Formula  Space group  Functional  Result
cubic PbPu3  Pm-3m  r²SCAN  net spin moment 4.54 μB/atom
hexagonal GaSr6N5  P63/mcm  r²SCAN  static k value 14.4
orthorhombic Al3Zr2  Fdd2  r²SCAN  unscreened plasma energy ħω_pl 3.2 eV; square root of the mean-square Fermi velocity 0.38 ×10⁶ m/s; Allen–Dynes logarithmically averaged phonon energy 19 meV; coupling-weighted RMS phonon energy 24 meV; λ⟨ω²⟩ 190 meV²; median phonon energy weighted by α²F(ω)/ω 19 meV
rhombohedral ErNaS2  R-3m  r²SCAN  mean vibrational wavenumber of the Na sublattice 154 cm^-1; mean vibrational wavenumber of the Er sublattice 108 cm^-1; mean vibrational wavenumber of the S sublattice 232 cm^-1